- a-Zn₀.₄₆Ga₀.₃₂Sn₀.₂₂O₁.₃₈: r2SCAN+rVV10 (remark: a learned potential made the glass) ion-clamped dielectric constant 4.00, ε_s 13.3